DFT results

- SnCd3 in I4/mmm, no. 139: r2SCAN+rVV10 formation energy 0.08 eV/atom
- IrOsBaB2 in Cccm, no. 66: r2SCAN formation energy -0.44 eV/atom